DFT results

compound, symmetry, method, result
trigonal Bi₃SnIF, P-3m1, "r2SCAN+rVV10, harmonic", "softest optical mode frequency at the Γ point (r2SCAN, negative for an unstable mode) -78 1/cm; ω_max(Γ) (r2SCAN, no LO-TO splitting) 254 1/cm; DFT (r2SCAN) frequency of the lowest-lying period-doubling lattice mode (imaginary taken as negative) -100 1/cm; wavenumber of the largest-magnitude imaginary phonon at the r2SCAN level including dispersion interactions (negative by convention, 0 if none) -100 1/cm; phonon cutoff frequency from r2SCAN 254 1/cm"
SrTh(O2)3, Pm-3, DFT (r2SCAN), cell volume per atom 12.8 A^3/atom